crystal; system; theory; remark; quadrupole coupling C_Q of ¹⁷O [MHz]; field-gradient asymmetry η
a-InGaZnO4 model prepared by cooling at 3 K/ps; O atom (bonded to 2 In, 1 Ga and 1 Zn at 1.97 to 2.27 Å), melt-quench model no. 1, without defects; DFT-r2SCAN; "such values missed their lab check; a learned potential made the glass"; -1.80; 0.89